{"compound": "Ag2SiSeTe2", "space_group": "Cmc21, #36", "method": "DFT-HSE06", "calculated band gap [eV]": 1.10}
{"compound": "thortveitite-type Mg2As2O7", "space_group": "C2/m", "system": "-1% uniaxial strain along [010]", "method": "PBEsol0", "calculated band gap [eV]": 6.07}
{"compound": "InCuMg2Se4", "space_group": "P1, #1", "system": "P1 order with 54% unlike pairs", "method": "DFT-r2SCAN", "remark": "doubtful: the gap is so narrow that the bands may be crossed or inverted", "calculated band gap [eV]": 0.14}
{"compound": "cubic TaKO3", "measured": "band gap = 3.5 eV (perovskite, approximate)", "method": "DFT-HSE06", "calculated band gap [eV]": 3.59}
{"compound": "CrCl6", "space_group": "P-31m, #162", "method": "mTASK", "calculated band gap [eV]": 0.00}
{"compound": "GdSnO", "space_group": "P4/nmm", "method": "DFT-PBEsol", "calculated band gap [eV]": 0.00}
{"compound": "1T-Nb2CS2", "measured": "Nb2CS2 (MXene): band gap = 0 eV (a metal, no gap)", "method": "DFT-r2SCAN", "calculated band gap [eV]": 0.00}
{"compound": "Lu2Sc3GaN6", "space_group": "Pm", "method": "B1WC", "calculated band gap [eV]": 1.20}
{"compound": "AlNa2BSe4", "space_group": "I-4, #82", "method": "PBE0", "calculated band gap [eV]": 4.35}
{"compound": "corundum-type Mg4Ta2O9", "space_group": "P-3c1", "system": "at 6 GPa", "method": "TPSSh", "calculated band gap [eV]": 5.38}
{"compound": "RhCs3F6", "space_group": "C2/m, #12", "system": "+1% uniaxial strain along [010]", "method": "DFT-r2SCAN", "calculated band gap [eV]": 2.74}
{"compound": "CClN", "space_group": "I4mm, #107", "method": "PBEsol+D3(BJ)", "calculated band gap [eV]": 5.99}